GaAl$_{4}$N$_{2}$P$_{3}$ (R3m, No. 160), +0.8% biaxial strain in the (10-10) plane
functional: PBEsol
elastic strain energy: 1.202 meV atom⁻¹
average of the two in-plane principal stresses (tension taken as positive): 1.589 GPa

Ag$_{3}$AlS$_{4}$ (silver aluminum sulfide) (Pmm2, No. 25)
functional: r²SCAN-L
calculated energy gap: 0.00 eV